[RPBE//rev-vdW-DF2] OCHCHCO* → OCCHCO* + H* on Co(0001) (remark: not checked against measurements): reaction energy (each species adsorbed separately) = -0.27 eV
[PBEsol on rescaled r²SCAN geometries] copper (Fm-3m), decohesion at a (111) layer of phosphorus atoms substituting for copper, 4.52 P per nm² or 1 per 4 primitive cells of the plane, neutral cell, cut between atomic planes 2.06 Å apart (remark: the same calculation in r2SCAN missed its lab check): change in the relaxed work of separation per P atom (its segregation energy from the crystal to the new surface, negative if it embrittles) = -0.84 eV, relative change in the relaxed work of separation (from the pure crystal's) = -18.5 %
[r²SCAN+rVV10] amorphous HfO2, reaction Hf-O + HF → Hf-F + H-O of one molecule with one Hf-O bond, at one 1.92 Å bond picked for a low transition state and for a low product, with the attacked Hf bonded to 7 O, and the leaving O to 2 Hf at an angle of 113° to the bond, in the product (remark: a learned potential made the glass; other bonds change too; the molecule falls apart with no barrier; the attacked bond doesn't fully break): Bader charge of the attacked Hf = 2.66 e, Bader charge of the leaving O = -1.29 e, Bader charge of the molecule's F = -0.77 e, Bader charge of the transferred H = 0.64 e
[RPBE//r²SCAN+rVV10] clean AlN(10-10) slab, etch step *NH + HF(g) → F (on 1 Al) + *NH-H (HF splitting its H-F bond; once the site has reacted with 1 HF), 0.93 nm² cell (remark: not checked against measurements): adsorption energy before reaction (negative if bound) = -0.93 eV, reaction energy (from the separated reactants to the product) = -2.14 eV
[RPBE on rescaled r²SCAN geometries] niobium (Im-3m), free-standing (110) nanofilm (thickness 1.88 nm), 8 atomic layers (remark: this method missed its lab check on elements' work functions): work function = 4.36 eV
[LAK on r²SCAN geometries] amorphous multicomponent oxide with In, Ga and Zn cations in a mole ratio of 3:1:1, In atom (bonded to 6 O at 2.11 to 2.36 Å), defect-free, quenched sample 1 (remark: such values missed their lab check, which had only other elements; a learned potential made the glass): quadrupole coupling C_Q of ¹¹⁵In = 171 MHz
[r²SCAN on HSE06 geometries] α-Al2O3 (R-3c), Fe on Al's site, charge -1, spin 2, about C1 symmetry, nucleus: Fe with 6 O at 1.95 to 2.16 Å, part of the defect and with the most spin (remark: transition-metal guests' couplings missed their lab check; the orbital term is left out, and may be large): isotropic ⁵⁷Fe hyperfine coupling a = -16.9 MHz, axial ⁵⁷Fe hyperfine coupling b (A∥ = a + 2b) = 5.44 MHz
[RPBE] α-LiBi: lattice constant a = 3.3991 Å, lattice constant c = 4.2962 Å; vs experiment: a = 3.368, c = 4.256 Å (CuAu (L1_0) type, room-temperature modification, 2-atom tetragonal cell)
[r²SCAN-D4//ωB97X-D3(BJ)] the gas-phase abstraction AlH(CH3)2 + H → Al(CH3)2 + H2 (remark: the same calculation in ωB97M-V missed its lab check on activation energies): activation enthalpy at 298 K (from separated reactants, doublet path) = -65.2 kJ/mol
[RPBE//rev-vdW-DF2] the reaction MoCp(CO)2(NO)* → Mo(CO)2(NO)* + (Cp)* on Mo(110) precovered with 11.4 H per nm², 1.75 nm² cell (remark: an adsorbed state may be short-lived; DFT didn't follow the whole path): activation barrier from the adsorbed reactant = 4.46 eV
[r²SCAN] monoclinic Hf0.5Zr0.5O2, space group P21/c, with Y on 3.12% and Ta on 3.12% of cation sites, stress-free, one quasi-random Hf15Zr15YTaO64 cell: mean static permittivity (at fixed strain) = 19.1, lowest principal static permittivity (at fixed strain) = 15.7, middle principal static permittivity (at fixed strain) = 19.9, highest principal static permittivity (at fixed strain) = 21.7
[PBEsol] tetragonal P42/nmc ZrO2 with La and Nb substituting 3.12% and 3.12% of the cations, respectively, stress-free, one quasi-random Zr30LaNbO64 cell (remark: not checked against measurements): calculated band gap (counting any defect levels) = 3.40 eV
[a collision-limit estimate on ωB97M(2)//PBE0-D3(BJ)] gas-phase reaction BBr3(thf) → BBr3 + THF, thf: tetrahydrofuran (remark: not checked against measurements): log10 of an upper bound on the high-pressure rate constant in s⁻¹ (200 °C) = 9.5, log10 of an upper bound on the high-pressure rate constant in s⁻¹ (300 °C) = 11.1, log10 of an upper bound on the high-pressure rate constant in s⁻¹ (400 °C) = 12.2
[r²SCAN ΔSCF] amorphous In2O3, O atom (neighbours In at 2.17 Å (which has 5 O), In at 2.22 Å (5 O), In at 2.28 Å (4 O), In at 2.32 Å (6 O); 3.64 Å from the defect) at an O vacancy (charge 0; the missing O was bonded to 3 In; nearest metals In at 1.5 Å, In at 1.8 Å, In at 3.0 Å, In at 3.6 Å and In at 3.7 Å) (remark: not checked against measurements; a learned potential made the glass): core-level O 1s binding-energy shift (relative to its element's mean in the defect-free film) = 0.31 eV
[scalar-relativistic MP2] isolated He⁰–Mn⁰ atom pair, lowest electronic state found, relative to the separate atoms (remark: not checked against measurements): interaction energy (0.25 Å apart) = 749.7 eV, interaction energy (0.3 Å apart) = 493.6 eV, interaction energy (0.35 Å apart) = 335.3 eV, interaction energy (0.4 Å apart) = 234.7 eV, interaction energy (0.45 Å apart) = 169.2 eV, interaction energy (0.5 Å apart) = 125.2 eV
[scalar-relativistic MP2] an isolated pair of neutral Co and Xe atoms, lowest electronic state found, head-on collision, by centre-of-mass energy (remark: not checked against measurements): distance of closest approach (at 30 eV) = 1.372 Å, distance of closest approach (at 100 eV) = 1.098 Å
[r²SCAN+rVV10] Cu2O(100) with 5.6 bridging OH per nm² (a model of copper's native oxide), reaction O-H* + Ru(EtCp)(NC4H4) → O-Ru(EtCp)* + pyrrole (Ru(EtCp)(NC4H4) = (ethylcyclopentadienyl)(pyrrolyl)ruthenium), 1.43 nm² cell: H-N distance at the transition state (a bond that the reaction forms) = 1.22 Å, Ru-O distance at the transition state (a bond that the reaction forms) = 2.21 Å, O-H distance at the transition state (a bond that the reaction breaks) = 1.31 Å, Ru-N distance at the transition state (a bond that the reaction breaks) = 2.85 Å, Ru-C distance at the transition state (a bond that the reaction breaks, shortest of 4) = 2.22 Å, Ru-C distance at the transition state (a bond that the reaction breaks, longest of 4) = 2.73 Å
[PBEsol] polar orthorhombic (Pca21) HfO2 with Yb on 6.25% of the cation sites and compensating vacancies on 1.56% of the O sites, stress-free, one quasi-random Hf30Yb2O63 cell, uniform polarization reversal with oxygen crossing the cation planes, through Pbcm (remark: the same calculation in r2SCAN+rVV10 missed its lab check; real films switch at far lower fields): intrinsic coercive field from the path's steepest slope (forward) = 19.0 MV/cm, intrinsic coercive field from the path's steepest slope (backward) = 18.5 MV/cm
[transition-state theory on HSE06-D3(BJ)//r²SCAN+rVV10] Si(100)-(2×1), with one OH and one H on each dimer, and every OH on the same side of the row, reaction O-[C3H9Si]* + Ru(EtCp)2 → O-Ru(EtCp)* + [C3H9Si]EtCp (Ru(EtCp)2 = bis(ethylcyclopentadienyl)ruthenium) at a full inhibitor layer of (dimethylamino)trimethylsilane (bound by SiMe3(NMe2) + H* → SiC3H9* + C2H7N; 3.4 per nm²), 1.18 nm² cell, gas at 10 Pa (remark: not checked against measurements; crowded by its periodic images; from a constrained structure, not a true saddle; the final products' energy is unknown; with estimated vibrations): log10 of the net rate per site in s⁻¹, ignoring competing reactions (150 °C) = -78.5, log10 of the net rate per site in s⁻¹, ignoring competing reactions (250 °C) = -64.2, log10 of the net rate per site in s⁻¹, ignoring competing reactions (350 °C) = -54.4
[scalar-relativistic ωB97M-V] isolated Be⁰–N⁰ atom pair, lowest electronic state found, relative to the separate atoms (remark: not checked against measurements): interaction energy (1.2 Å apart) = 0.006 eV, interaction energy (1.3 Å apart) = -0.851 eV
[PBEsol] β-Si3N4(0001) with 6.0 NH2 and 6.0 NH per nm², band of the antisymmetric N-H stretch of NH2 bonded to Hf and Si (mixed with the N-H stretch of weakly hydrogen-bonded NH bonded to two Si; one mode per cell) at the reacting site after the step N-H* + Hf(NMe2)4 → N-Hf(NMe2)3* + HNMe2, 1.5 nm² cell (remark: not checked against measurements; the product may have lower forms; rough, from few k-points): infrared intensity (per cell, summed over both in-plane directions) = 59 km/mol
[RPBE//rev-vdW-DF2] SiF2CH3* → SiFCH3* + F* on W(110): activation barrier from the adsorbed reactant = 0.54 eV
[B3LYP-D4/C-PCM] second transition state in the aqueous cleavage of the Si-Ge bond of Si(OSiH3)3-GeH3 (a cluster model of SiGe under its native oxide) by OH⁻, 3 further explicit waters, etchant at 1 mol/L, associative path; at this point: Si-Ge breaks: Si-Ge distance (bond to the leaving group) = 2.884 Å, magnitude of the imaginary frequency = 88 cm-1
[TASK] an O vacancy with added N near the interface of amorphous HfO2 on amorphous InGa3Zn2O8, 0.2 Å into the amorphous HfO2 from interface 1 (remark: one site in one model; shallow levels aren't counted; the passivant doesn't stay bonded at the defect; includes a wider rearrangement of the stack): stable charge with the Fermi level at the VBM of amorphous InGa3Zn2O8 = 4 e, stable charge with the Fermi level at the CBM of amorphous InGa3Zn2O8 = -1 e